Within transition-state theory on ωB97M-V//r2SCAN+rVV10, the reaction O-H* + MoO2Cl2 → O-MoO2Cl* + HCl at a full inhibitor layer of trimethoxy(phenyl)silane (bound by SiPh(OMe)3 + H* → SiC8H11O2* + CH4O; 2.1 per nm²), less one molecule per cell, on a-SiO2 with a surface OH coverage of 4.1 per nm² (supercell area 1.45 nm², p_gas = 10 Pa) (remark: not checked against measurements; one patch of a glass that a learned potential made; the reference layer relaxed to a lower form; the slab has a lower form; with estimated vibrations) is found to have a lg(r_net / s⁻¹) per site, competing pathways excluded, T = 250 °C of 0.9, a lg(r_net / s⁻¹) per site, competing pathways excluded, T = 400 °C of 0.6 and a lg(r_net / s⁻¹) per site, competing pathways excluded, T = 550 °C of 0.4.

Within transition-state theory on HSE06-D3(BJ)//r2SCAN+rVV10, the reaction O-H* + Ru(acac)2(CO)2 → O-Ru(acac)(CO)2* + Hacac (Ru(acac)2(CO)2 = bis(acetylacetonato)dicarbonylruthenium) on (0001) surface of β-Si3N4 with 6.0 OH and 6.0 NH groups per square nanometre (supercell area 1.50 nm², p_gas = 10 Pa) (remark: r2SCAN+rVV10 missed its lab check on sticking probabilities; the saddle may be that of another motion; the slab has a lower form) is found to have a lg(r_net / s⁻¹) per site, competing pathways excluded, T = 150 °C of -4.8, a lg(r_net / s⁻¹) per site, competing pathways excluded, T = 250 °C of -4.3, a lg(r_net / s⁻¹) per site, competing pathways excluded, T = 350 °C of -4.0 and a lg(r_net / s⁻¹) per site, competing pathways excluded, T = 450 °C of -3.8.

The reaction HfCp(NMe2)3 → C11H22HfN3* + H* (by C-H scission; HfCp(NMe2)3 = (cyclopentadienyl)tris(dimethylamido)hafnium) at a full inhibitor layer of acetic acid (bound by AcOH → C2H3O2* + ½ H2; 7.4 per nm²), less one molecule per cell, on W(110) (clean surface) (supercell area 1.48 nm², p_gas = 10 Pa) was studied in transition-state theory on rev-vdW-DF2//r2SCAN+rVV10 (remark: not checked against measurements; a product has no bond to the surface, and might desorb; assumes that the H is carried off; with estimated vibrations), where its lg(r_net / s⁻¹) per site, competing pathways excluded, T = 150 °C equals -31.3, its lg(r_net / s⁻¹) per site, competing pathways excluded, T = 250 °C equals -26.7 and its lg(r_net / s⁻¹) per site, competing pathways excluded, T = 350 °C equals -23.5.

The reaction RuCp2 → C10H9Ru* + H* (by C-H scission; RuCp2 = bis(cyclopentadienyl)ruthenium) at a full inhibitor layer of ethanol (bound by EtOH → C2H5O* + ½ H2; 5.7 per nm²), less one molecule per cell, on Ru(0001) (clean surface) (supercell area 1.57 nm², p_gas = 10 Pa) was studied in transition-state theory on r2SCAN+rVV10 (remark: not checked against measurements; assumes that the H is carried off; from a constrained structure, not a true saddle; the inhibitors move aside, over an unknown barrier; the top may be a constrained point on the way into the layer; with estimated vibrations), where its lg(r_net / s⁻¹) per site, competing pathways excluded, T = 150 °C equals 3.3, its lg(r_net / s⁻¹) per site, competing pathways excluded, T = 250 °C equals 2.6 and its lg(r_net / s⁻¹) per site, competing pathways excluded, T = 350 °C equals 2.2.

Within transition-state theory on optB88-vdW//r2SCAN+rVV10, the reaction ethanedithiol → C2H5S2* + H* (by S-H scission; ethanedithiol = 1,2-ethanedithiol) on a-HfO2 with a surface OH coverage of 6.7 per nm² (supercell area 1.19 nm², p_gas = 10 Pa) (remark: r2SCAN+rVV10 missed its lab check on sticking probabilities; one patch of a glass that a learned potential made; the product can fall back, so it assumes a further step that takes 1 s; with estimated vibrations) is found to have a lg(r_net / s⁻¹) per site, competing pathways excluded, T = 150 °C of -4.3, a lg(r_net / s⁻¹) per site, competing pathways excluded, T = 250 °C of -5.3, a lg(r_net / s⁻¹) per site, competing pathways excluded, T = 350 °C of -6.6 and a lg(r_net / s⁻¹) per site, competing pathways excluded, T = 450 °C of -7.6.

Within transition-state theory on ωB97M-V//r2SCAN+rVV10, the reaction O-H* + Hf(NMe2)4 → O-Hf(NMe2)3* + HNMe2 (Hf(NMe2)4 = tetrakis(dimethylamido)hafnium) at a full inhibitor layer of aniline (bound by aniline + OH* → C6H6N* + H2O; 4.5 per nm²), less one molecule per cell, on a-Al2O3 with a surface OH coverage of 7.2 per nm² (supercell area 1.11 nm², p_gas = 10 Pa) (remark: not checked against measurements; from a constrained structure, not a true saddle; one patch of a glass that a learned potential made; the final products' energy is unknown; the slab has a lower form; with estimated vibrations) is found to have a lg(r_net / s⁻¹) per site, competing pathways excluded, T = 150 °C of -44.7, a lg(r_net / s⁻¹) per site, competing pathways excluded, T = 250 °C of -37.4 and a lg(r_net / s⁻¹) per site, competing pathways excluded, T = 350 °C of -32.4.

The reaction HfCp(NMe2)3 → C11H22HfN3* + H* (by C-H scission, with the H going to the surface's N; HfCp(NMe2)3 = (cyclopentadienyl)tris(dimethylamido)hafnium) on bare (100) face of TiN (supercell area 1.16 nm², p_gas = 10 Pa) was studied in transition-state theory on optB88-vdW//r2SCAN+rVV10 (remark: r2SCAN+rVV10 missed its lab check on sticking probabilities; crowded by its periodic images; the product can fall back, so it assumes a further step that takes 1 s; with estimated vibrations), where its lg(r_net / s⁻¹) per site, competing pathways excluded, T = 150 °C equals -12.8, its lg(r_net / s⁻¹) per site, competing pathways excluded, T = 250 °C equals -11.9, its lg(r_net / s⁻¹) per site, competing pathways excluded, T = 350 °C equals -13.1 and its lg(r_net / s⁻¹) per site, competing pathways excluded, T = 450 °C equals -14.0.